Calculated properties

CoIrRu (P3m1), at 4 gigapascals by LAK -> total magnetic moment per atom 0.8 Bohr magnetons per atom